First-principles data

- MgZnSe2 (P3m1, #156): vdW-DF2 computed minimum direct band gap 1.288 eV
- HfZr2O6 (C2), +2.4% uniaxial strain along [100], other dimensions held: GGA-PBEsol computed minimum direct band gap 4.685 eV